Simulation summary

| compound | symmetry | system | theory | result |
|---|---|---|---|---|
| MgSbO3 | R-3 | on the lattice of MgBiO3 | WC | computed band gap 1.56 eV |
| monoclinic disilver carbonate | - | P = 8 GPa | r2SCAN | elastic Debye temperature 289.8 K |